First-principles data

The reaction Mo(cht)(CO)3 → Mo(cht)(CO)2* + CO* (and then CO leaves to the gas; Mo(cht)(CO)3 = tricarbonyl(cycloheptatriene)molybdenum) at a full inhibitor layer of acetylacetone (enol) (bound by Hacac → C5H7O2* + ½ H2; 3.4 per nm²), less one molecule per cell, on bare TiN(100) surface (1.78 nm² of surface per supercell) was studied in r2SCAN+rVV10 (remark: a spectator ligand has slipped on or left its metal), where its net Bader charge of the reacting Mo atom at the TS equals 1.33 e and its net Bader charge of the reacting C atom at the TS equals 0.69 e.
Within HSE06-D3(BJ)//r2SCAN+rVV10, the reaction O-H* + RuCpEt(CO)2 → O-RuEt(CO)2* + CpH (RuCpEt(CO)2 = dicarbonyl(cyclopentadienyl)(ethyl)ruthenium) at a full inhibitor layer of acetic acid (bound by AcOH + OH* → C2H3O2* + H2O; 3.4 per nm²) on amorphous SiO2 surface bearing 4.1 OH groups per nm² (1.45 nm² of surface per supercell) (remark: not checked against measurements; one patch of a glass that a learned potential made; the slab has a lower form) is found to have a saddle-point energy relative to the isolated reactants of 1.94 eV, a barrier height measured from the adsorbed state of 2.70 eV, a shift of the transition-state energy by the inhibitor, inhibited less uninhibited surface, each at its best site of 1.47 eV, an energy change of reaction from isolated reactants to adsorbed products of 0.96 eV and an E(separated products) − E(separated reactants) of 1.00 eV.